hexagonal Ta5N6 (P63/mcm), O_i center, preferred site, O chemical potential from O2(g)
functional: PBEsol on rescaled r²SCAN geometries
remark: not checked against measurements; the real crystal is probably full of vacancies, unlike this ideal one
solution energy (without zero-point energy): 0.90 eV
solution energy (with zero-point energy from r2SCAN): 0.96 eV

GaAs (F-43m), Cu on Ga's site at the As core of the Lomer edge dislocation, Burgers vector 1/2⟨110⟩, line along ⟨110⟩, glide plane (001), core structure: 5/7 ring, one defect per 16.0 Å of line
functional: r2SCAN
remark: not checked against measurements; the crystal between the cell's cores is strongly sheared
transition level above the bulk valence band (+1/0, in the bulk): 0.01 eV
transition level above the bulk valence band (0/-1, in the bulk): 0.12 eV
transition level above the bulk valence band (-1/-2, in the bulk): 0.40 eV

m-ZrO2, (Mg_Zr–Nb_Zr) defect complex, charge-state-specific ground-state geometry
functional: HSE06
remark: the supercell may bias an open shell's anisotropy; not checked against measurements
lowest principal value of the elastic dipole (positive if it expands the crystal) (charge -2, Fermi level at the valence band top): -6.3 eV
middle principal value of the elastic dipole (positive if it expands the crystal) (charge -2, Fermi level at the valence band top): -5.6 eV
highest principal value of the elastic dipole (positive if it expands the crystal) (charge -2, Fermi level at the valence band top): 3.0 eV

theta-Al2O3, (Si_Al–Si_Al) defect complex, charge -1, spin 1/2, on the Al site with 4 O at a mean 1.77 Å and the Al site with 6 O at a mean 1.93 Å, about Cs symmetry, nucleus: Al with 6 O at 1.82 to 2.05 Å, 4.78 Å from the atom with the most spin
functional: r²SCAN on HSE06 geometries
remark: this charge is never the stable one
quadrupole coupling eQVzz/h of ²⁷Al: 4.83 MHz
net spin on the atom (in its Voronoi cell): 0.008 electrons

*SiI3OCH3 decomposition to *CH3O + *SiI3 over the Si-terminated (021) facet of ZrSi2 (lattice constants c < a < b)
functional: RPBE//rev-vdW-DF2
remark: not checked against measurements
reaction energy (each species adsorbed separately): -0.86 eV

reactant complex of the gas-phase protolysis NiH(tmeda)Cl + H2 → NiH2(tmeda) + HCl, triplet; tmeda: tetramethylethylenediamine
functional: r²SCAN-D4//ωB97X-D3(BJ)
remark: not checked against measurements; a ground state's spin is unsure
enthalpy at 298 K relative to the separated reactants: 0.1 kJ/mol

hexagonal WC (P-6m2), free-standing (0001) slab, 0.71 nm thick,, thickness 5 atomic layers, two W-terminated surfaces, plus an ordered top-side O adlayer, areal density 6.8 at./nm²
functional: PBEsol on rescaled r²SCAN geometries
remark: not checked against measurements
adsorption energy per O atom (against ½ O2, negative if bound, without zero-point energy): -4.81 eV

bare WO3(001) slab of the monoclinic polymorph, reaction HfCl4 → HfCl3* + Cl* (dissociative adsorption), 1.08 nm² supercell
functional: r²SCAN+rVV10
remark: this method missed its lab check on barriers; the saddle may be that of another motion
activation barrier (from the adsorbed state): 0.48 eV
transition-state energy (relative to the separated reactants): -1.08 eV
reverse barrier: 0.15 eV
overall barrier (largest rise from any state to a later one): 0.48 eV